Simulation summary

## AlInO$_3$ in R-3c, lattice fixed to that of LaAlO$_3$
MACE-MPA-0 (machine-learned potential) results
remark: without LO-TO splitting
maximum zone-center phonon frequency (no LO-TO splitting): 570 cm^-1